Q: What does r2SCAN give for a neutral Co-on-Ni antisite in Ir2RhCo4Ni in P4/mmm (32-atom cell)?
A: The near-Fermi-level density of states (DOS, window half-width ≈ 0.4 eV) is 0.930 states/eV per atom, the DOS spin polarization near EF is -48.55 %, the total spin moment per cell is 47.64 Bohr magnetons and the highest spin magnetic moment among all atomic sites is 2.162 Bohr magnetons.

Q: What does PBEsol give for intermetallic MnCoFe3Ni3 in I4mm?
A: The near-Fermi-level density of states (DOS, window half-width ≈ 0.4 eV) is 1.322 states/eV per atom, the DOS spin polarization near EF is -1.58 % and the highest spin magnetic moment among all atomic sites is 2.773 Bohr magnetons.

Task: estimate the r2SCAN result for intermetallic HfAu4Hg in C2/m (remark: doubtful: it relaxed to a cell whose proportions differ from the given one's by over 8%).
Answer: near-Fermi-level density of states (DOS, window half-width ≈ 0.4 eV) 0.311 states/eV per atom

Task: estimate the PBEsol result for the strontium niobium oxide Sr2NbO4 in I4/mmm.
Answer: near-Fermi-level density of states (DOS, window half-width ≈ 0.4 eV) 0.354 states/eV per atom